DFT results

Within r²SCAN+U, W2Fe3Ba5O15 in C2/m is found to have a 5p-projected electron count per Ba site in the occupied bands of 5.9, a Ba 5p-band center vs. VBM (occupied states) of -11.88 eV, a 3d-projected electron count per Fe site in the occupied bands of 5.8, a Fe 3d-band center vs. VBM (occupied states) of -5.69 eV, a 5d-projected electron count per W site in the occupied bands of 3.0 and a W 5d-band center vs. VBM (occupied states) of -5.73 eV.

InSr2LiGe2 in Pnma was studied in r²SCAN, where its 5s-projected electron count per In site in the occupied bands equals 1.2, its occupied In 5s band centre relative to EF equals -6.19 eV, its 5p-projected electron count per In site in the occupied bands equals 2.2, its occupied In 5p band centre relative to EF equals -3.38 eV, its 4s-projected electron count per Ge site in the occupied bands equals 1.6 and its occupied Ge 4s band centre relative to EF equals -8.25 eV.

Within r²SCAN+U, MoInCa2O6 in C2/m is found to have a 2p-projected electron count per O site in the occupied bands of 5.1 and an O 2p-band center vs. VBM (occupied states) of -3.44 eV.

Within r²SCAN+rVV10, InYBaBr6 in P-31c is found to have a 5p-projected electron count per Ba site in the occupied bands of 6.0, a Ba 5p-band center vs. VBM (occupied states) of -12.38 eV, a 4d-projected electron count per Y site in the occupied bands of 1.7, a 5s-projected electron count per In site in the occupied bands of 2.0, an In 5s-band center vs. VBM (occupied states) of -2.27 eV and a 5p-projected electron count per In site in the occupied bands of 0.8.

Within r²SCAN, Mn3WV4 in P4/mmm is found to have a 3d-projected electron count per V site in the occupied bands of 3.9, an occupied V 3d band centre relative to EF of -1.86 eV, a 5d-projected electron count per W site in the occupied bands of 5.1, an occupied W 5d band centre relative to EF of -2.45 eV, a 3d-projected electron count per Mn site in the occupied bands of 5.8 and an occupied Mn 3d band centre relative to EF of -2.42 eV.

SnGa4In2 in Cmmm was studied in r²SCAN, where its 4p-projected electron count per Ga site in the occupied bands equals 1.8, its occupied Ga 4p band centre relative to EF equals -4.15 eV, its 5s-projected electron count per Sn site in the occupied bands equals 1.5, its occupied Sn 5s band centre relative to EF equals -6.31 eV, its 5p-projected electron count per Sn site in the occupied bands equals 2.2 and its occupied Sn 5p band centre relative to EF equals -3.66 eV.

ScY3Rb4Te8 in R-3m was studied in r²SCAN+rVV10, where its 4p-projected electron count per Rb site in the occupied bands equals 6.0, its Rb 4p-band center vs. VBM (occupied states) equals -11.29 eV, its 4d-projected electron count per Y site in the occupied bands equals 1.8, its 3d-projected electron count per Sc site in the occupied bands equals 1.6, its Sc 3d-band center vs. VBM (occupied states) equals -1.83 eV and its 5s-projected electron count per Te site in the occupied bands equals 1.7.

AlIn2Sr8 in Immm was studied in r²SCAN, where its 5s-projected electron count per In site in the occupied bands equals 1.6, its occupied In 5s band centre relative to EF equals -4.96 eV, its 5p-projected electron count per In site in the occupied bands equals 3.9, its occupied In 5p band centre relative to EF equals -0.90 eV, its 3p-projected electron count per Al site in the occupied bands equals 3.7 and its occupied Al 3p band centre relative to EF equals -1.03 eV.

Within r²SCAN, BiTi3 in Cmcm is found to have a 3d-projected electron count per Ti site in the occupied bands of 3.0, an occupied Ti 3d band centre relative to EF of -1.29 eV, a 6s-projected electron count per Bi site in the occupied bands of 1.6, an occupied Bi 6s band centre relative to EF of -12.17 eV, a 6p-projected electron count per Bi site in the occupied bands of 3.8 and an occupied Bi 6p band centre relative to EF of -4.03 eV.

Within r²SCAN+rVV10, Sr3SbAs in P21/c is found to have a 5s-projected electron count per Sb site in the occupied bands of 1.8, a Sb 5s-band center vs. VBM (occupied states) of -8.23 eV, a 5p-projected electron count per Sb site in the occupied bands of 4.9, a Sb 5p-band center vs. VBM (occupied states) of -1.35 eV, a 4s-projected electron count per As site in the occupied bands of 1.8 and an As 4s-band center vs. VBM (occupied states) of -9.19 eV.

Within r²SCAN+rVV10, C16H10HgN4O2 in P-1 is found to have a 5d-projected electron count per Hg site in the occupied bands of 9.8, a Hg 5d-band center vs. VBM (occupied states) of -6.50 eV, a 2p-projected electron count per C site in the occupied bands of 2.6, a C 2p-band center vs. VBM (occupied states) of -5.26 eV, a 2p-projected electron count per O site in the occupied bands of 4.7 and an O 2p-band center vs. VBM (occupied states) of -3.36 eV.

Within r²SCAN, Ca2PdGe3 in Fmmm is found to have a 4d-projected electron count per Pd site in the occupied bands of 9.5, an occupied Pd 4d band centre relative to EF of -3.17 eV, a 4s-projected electron count per Ge site in the occupied bands of 1.5, an occupied Ge 4s band centre relative to EF of -8.70 eV, a 4p-projected electron count per Ge site in the occupied bands of 3.3 and an occupied Ge 4p band centre relative to EF of -2.78 eV.

Within r²SCAN, La3Cu4Ge2 in C2/m is found to have a 5d-projected electron count per La site in the occupied bands of 2.1, an occupied La 5d band centre relative to EF of -2.32 eV, a 4f-projected electron count per La site in the occupied bands of 0.2, an occupied La 4f band centre relative to EF of -1.60 eV, a 3d-projected electron count per Cu site in the occupied bands of 9.7 and an occupied Cu 3d band centre relative to EF of -3.11 eV.

Within r²SCAN, MnY4OS6 in P63mc is found to have a 3p-projected electron count per S site in the occupied bands of 4.8 and a S 3p-band center vs. VBM (occupied states) of -2.51 eV.

Within r²SCAN, NaNS2O4F2 in P21/c is found to have a 2p-projected electron count per F site in the occupied bands of 5.4 and a F 2p-band center vs. VBM (occupied states) of -4.79 eV.

Within r²SCAN, α-copper pyroarsenate is found to have a 3d-projected electron count per Cu site in the occupied bands of 9.2, a Cu 3d-band center vs. VBM (occupied states) of -1.87 eV, a 4s-projected electron count per As site in the occupied bands of 0.5, an As 4s-band center vs. VBM (occupied states) of -9.86 eV, a 4p-projected electron count per As site in the occupied bands of 1.2 and an As 4p-band center vs. VBM (occupied states) of -5.86 eV.

La4Ni2InGe4 in C2/m was studied in r²SCAN, where its 5s-projected electron count per In site in the occupied bands equals 1.2, its occupied In 5s band centre relative to EF equals -5.36 eV, its 5p-projected electron count per In site in the occupied bands equals 1.9, its occupied In 5p band centre relative to EF equals -1.98 eV, its 4s-projected electron count per Ge site in the occupied bands equals 1.4 and its occupied Ge 4s band centre relative to EF equals -8.35 eV.

Within r²SCAN, IrY3C4 in C2/m is found to have a 4d-projected electron count per Y site in the occupied bands of 1.9, an occupied Y 4d band centre relative to EF of -3.38 eV, a 5d-projected electron count per Ir site in the occupied bands of 7.8, an occupied Ir 5d band centre relative to EF of -3.75 eV, a 2p-projected electron count per C site in the occupied bands of 3.2 and an occupied C 2p band centre relative to EF of -5.32 eV.

YLa2Si2 in P4/mbm was studied in r²SCAN, where its 5d-projected electron count per La site in the occupied bands equals 2.2, its occupied La 5d band centre relative to EF equals -1.91 eV, its 4f-projected electron count per La site in the occupied bands equals 0.2, its occupied La 4f band centre relative to EF equals -1.07 eV, its 4d-projected electron count per Y site in the occupied bands equals 1.8 and its occupied Y 4d band centre relative to EF equals -1.62 eV.

SnScCuTe2Se in Cmcm was studied in r²SCAN, where its 5p-projected electron count per Sn site in the occupied bands equals 1.7, its 5s-projected electron count per Te site in the occupied bands equals 1.8, its Te 5s-band center vs. VBM (occupied states) equals -11.14 eV, its 5p-projected electron count per Te site in the occupied bands equals 4.6, its Te 5p-band center vs. VBM (occupied states) equals -2.54 eV and its 4p-projected electron count per Se site in the occupied bands equals 4.8.

orthorhombic copper germanate was studied in r²SCAN+rVV10, where its 2p-projected electron count per O site in the occupied bands equals 5.1 and its O 2p-band center vs. VBM (occupied states) equals -3.87 eV.

Within r²SCAN, V8TaZr3 in R3m is found to have a 4d-projected electron count per Zr site in the occupied bands of 3.2, an occupied Zr 4d band centre relative to EF of -1.24 eV, a 5d-projected electron count per Ta site in the occupied bands of 4.0, an occupied Ta 5d band centre relative to EF of -1.34 eV, a 3d-projected electron count per V site in the occupied bands of 4.0 and an occupied V 3d band centre relative to EF of -1.13 eV.

Within r²SCAN+U, CuSr2F6 in I4/mmm is found to have a 3d-projected electron count per Cu site in the occupied bands of 9.1, a Cu 3d-band center vs. VBM (occupied states) of -3.58 eV, a 2p-projected electron count per F site in the occupied bands of 5.8 and a F 2p-band center vs. VBM (occupied states) of -3.69 eV.

MoVB3 in Cmcm was studied in r²SCAN, where its 3d-projected electron count per V site in the occupied bands equals 3.9, its occupied V 3d band centre relative to EF equals -3.23 eV, its 4d-projected electron count per Mo site in the occupied bands equals 5.2, its occupied Mo 4d band centre relative to EF equals -3.93 eV, its 2p-projected electron count per B site in the occupied bands equals 2.5 and its occupied B 2p band centre relative to EF equals -6.01 eV.

Pt3Ge in I4/mcm was studied in r²SCAN, where its 5d-projected electron count per Pt site in the occupied bands equals 9.0, its occupied Pt 5d band centre relative to EF equals -3.61 eV, its 4s-projected electron count per Ge site in the occupied bands equals 1.5, its occupied Ge 4s band centre relative to EF equals -9.71 eV, its 4p-projected electron count per Ge site in the occupied bands equals 2.6 and its occupied Ge 4p band centre relative to EF equals -5.66 eV.

Within r²SCAN, SnBiSbO6 in P-31c is found to have a 5p-projected electron count per Sn site in the occupied bands of 0.9, a Sn 5p-band center vs. VBM (occupied states) of -4.37 eV, a 5s-projected electron count per Sb site in the occupied bands of 0.7, a Sb 5s-band center vs. VBM (occupied states) of -8.37 eV, a 5p-projected electron count per Sb site in the occupied bands of 1.1 and a Sb 5p-band center vs. VBM (occupied states) of -4.99 eV.

Within r²SCAN+rVV10, C8H7Cl4N2O2 in P21/m is found to have a 2p-projected electron count per C site in the occupied bands of 2.4, an occupied C 2p band centre relative to EF of -6.51 eV, a 1s-projected electron count per H site in the occupied bands of 0.5, an occupied H 1s band centre relative to EF of -8.16 eV, a 2p-projected electron count per O site in the occupied bands of 4.7 and an occupied O 2p band centre relative to EF of -4.48 eV.

Ga3Ir2NiZr2Hf in Amm2 was studied in r²SCAN, where its 5d-projected electron count per Ir site in the occupied bands equals 7.9, its occupied Ir 5d band centre relative to EF equals -3.24 eV, its 4s-projected electron count per Ga site in the occupied bands equals 1.1, its occupied Ga 4s band centre relative to EF equals -6.92 eV, its 4p-projected electron count per Ga site in the occupied bands equals 2.4 and its occupied Ga 4p band centre relative to EF equals -3.08 eV.

Hf2TaGe6 in C222 was studied in r²SCAN, where its 5d-projected electron count per Hf site in the occupied bands equals 3.3, its occupied Hf 5d band centre relative to EF equals -2.61 eV, its 5d-projected electron count per Ta site in the occupied bands equals 4.2, its occupied Ta 5d band centre relative to EF equals -2.38 eV, its 4s-projected electron count per Ge site in the occupied bands equals 1.4 and its occupied Ge 4s band centre relative to EF equals -8.47 eV.

Nb4SnC2As in P-6m2 was studied in r²SCAN, where its 2p-projected electron count per C site in the occupied bands equals 3.2, its occupied C 2p band centre relative to EF equals -4.67 eV, its 4s-projected electron count per As site in the occupied bands equals 1.5, its occupied As 4s band centre relative to EF equals -11.93 eV, its 4p-projected electron count per As site in the occupied bands equals 3.6 and its occupied As 4p band centre relative to EF equals -4.02 eV.

Zr4Ru5Al in P4/mmm was studied in r²SCAN, where its 4d-projected electron count per Zr site in the occupied bands equals 2.9, its occupied Zr 4d band centre relative to EF equals -2.80 eV, its 4d-projected electron count per Ru site in the occupied bands equals 7.4, its occupied Ru 4d band centre relative to EF equals -2.52 eV, its 3p-projected electron count per Al site in the occupied bands equals 2.0 and its occupied Al 3p band centre relative to EF equals -3.48 eV.

Within r²SCAN, Ni6TiGe in P4/mmm is found to have a 3d-projected electron count per Ti site in the occupied bands of 2.9, an occupied Ti 3d band centre relative to EF of -2.82 eV, a 3d-projected electron count per Ni site in the occupied bands of 8.9, an occupied Ni 3d band centre relative to EF of -2.09 eV, a 4s-projected electron count per Ge site in the occupied bands of 1.5 and an occupied Ge 4s band centre relative to EF of -9.96 eV.